Simulation summary

| Compound | Space group | Functional | Remark | Result |
|---|---|---|---|---|
| Ag2ZnIn2S5 | Cm | r²SCAN + spin-orbit coupling | The undoped crystal's own electrons and holes change the coefficient by 10 μV/K or more up to 10¹⁸ per cm³ at 600 K and up to 10¹⁹ at 900 K, and the second set's often at heavier doping and lower temperature too. Those values, of which some even have their sign reversed, hang on the gap, and on giving electrons and holes the same relaxation time. r2SCAN usually makes a gap too narrow. HSE06 gives these bands a gap of 1.25 eV | S (undoped, τ ∝ 1/DOS, 600 K) -492 μV/K; S (undoped, τ ∝ 1/DOS, 900 K) -330 μV/K |
| Na5MnO4 | Pmn21 | r²SCAN+U and HSE06 | - | elastic constant C11 111 GPa; elastic constant C12 42.2 GPa; elastic constant C13 32.7 GPa; elastic constant C22 108 GPa; elastic constant C23 40.8 GPa; elastic constant C33 88.4 GPa |